Within r²SCAN+rVV10, the point defect Fe(Zn) in zinc blende ZnTe is found to have a net atomic charge of Fe from Bader analysis, defect charge state +1 of 0.85 e, a net atomic charge of Fe from Bader analysis, defect charge state 0 of 0.76 e and a net atomic charge of Fe from Bader analysis, defect charge state -1 of 0.47 e.
Within rev-vdW-DF2//r²SCAN+rVV10, the reaction Hf(NMe2)4 → C8H23HfN4* + H* (by C-H scission; Hf(NMe2)4 = tetrakis(dimethylamido)hafnium) at a full inhibitor layer of pyridine (bound by pyridine → C5H4N* + H*; 3.8 per nm²) on clean C54-TiSi₂(001) (lateral cell area: 1.57 nm²) (remark: not checked against measurements; the slab has a lower form) is found to have a saddle-point energy relative to the isolated reactants of 1.76 eV, a barrier height measured from the adsorbed state of 2.36 eV, a ΔETS, inhibited minus uninhibited surface, each at its best site of 4.01 eV and a reaction energy to the adsorbed products, relative to the separated reactants of 0.88 eV.
A surface Hf atom (bonded to 6 O, and to Cl of the adsorbate; 1.4 Å below the adsorbate-free surface's top heavy atom; one of 3 alike) beside intact adsorbed TiCl4 on bare m-HfO₂(1̄11) surface (at a coverage of 0.76/nm²) was studied in HSE06 ΔSCF on r²SCAN+rVV10 geometries (remark: its lab check passed, but had no case like this; its calibration, in a metal, may not carry over; less sure for a transition metal in a compound), where its Hf 4f7/2 core ionization energy (relative to the vacuum level of the surface with no adsorbate, calibrated using one experimental peak) equals 21.70 eV.
an extra Mg atom in organosilicate glass (SiCOH) with two methyl groups to three Si (charge +2, mean over cells) was studied in HSE06 on r²SCAN geometries (remark: not checked against measurements; the glass is a bond-switching model; a saddle is unconfirmed), where its energy barrier to migrate 10 Å from the most stable site equals 2.00 eV.
the gas-phase reaction CH3CH(CH3)NCCH2 → CH3CHCH3 + CH2CN was studied in optB88-vdW//PBE0-D3(BJ) (remark: not checked against measurements), where its ΔHr(T = 298 K) equals 221.7 kJ/mol.
Within r²SCAN+rVV10 on rev-vdW-DF2 geometries, an ordered monolayer of the phosphonic acid C6H7O3P (R-PO(OH)2 → RPO3* + H2, R = phenyl) on bare Mo(110) (3.58 molecules per nm², 1 per cell) (remark: this kind of calculation missed its lab check; such changes were mostly too negative) is found to have a ΔΦ of -2.10 eV.
the surface reaction NH₃* → NH₂* + H* over Ru(0001) in the presence of 2.5 adsorbed acac groups per nm² (1.59 nm² cell, acac: acetylacetonate) was studied in optB88-vdW//rev-vdW-DF2 (remark: the same calculation in rev-vdW-DF2 missed its lab check on clean surfaces' barriers; the barrier may be too high, as the path starts above the reactants' lowest state), where its activation energy (Ea) relative to the adsorbed reactant state equals 1.84 eV, its reverse barrier referenced to the products adsorbed separately equals 1.64 eV and its transition-state energy referenced to the vapour-phase reactant equals 0.32 eV.
the gas-phase dissociative electron attachment e⁻ + Rh(iPr-amd) → Rh⁻ + iPr-amd (iPr-amd: N,N'-diisopropylacetamidinato) was studied in B2GP-PLYP-D3(BJ)//ωB97X-D3(BJ) (remark: not checked against measurements; a ground state's spin is unsure; an atom's spin-orbit lowering may be too small), where its thermochemical threshold at 0 K equals 2.18 eV.
an excess Sc atom in non-crystalline Al₂O₃ (lowest-energy site per supercell, averaged over supercells) was studied in HSE06 on r²SCAN geometries (remark: not checked against measurements; a learned potential made the glass; charge or spin leaves the guest in some cells; an electronic state is unsure), where its ε(+/0) − Ev equals 5.27 eV.
monoclinic (P21/c) Hf0.5Zr0.5O2 with Cd on 6.25% of the cation sites and compensating vacancies on 3.12% of the O sites (stress-free, one quasi-random Hf15Zr15Cd2O62 cell) was studied in r²SCAN+rVV10 (remark: not checked against measurements), where its total energy difference with respect to the polar Pca2_1 polymorph equals -33.2 meV per formula unit.
Within r²SCAN + transition-state theory with r²SCAN vibrations, the Al adatom on Al/Mo-terminated A15 Mo3Al(100) (bulk-terminated, minimum-surface-energy termination) (remark: this method missed its lab check on pure metals' adatoms; may include the magnetism of the slab's underside; uses lower magnetic states in which it wasn't relaxed; this ideal face wouldn't be stable in equilibrium) is found to have a log10 of the defect diffusion coefficient in cm²/s at 300 °C along the faster of two orthogonal surface directions of -12.2.
Within PBE0-D3(BJ)//ωB97X-D3(BJ), gaseous Mo(CO)3(CNMe) (name: tricarbonyl(methyl isocyanide)molybdenum) is found to have a vertical ionisation energy (VIE) of 7.48 eV.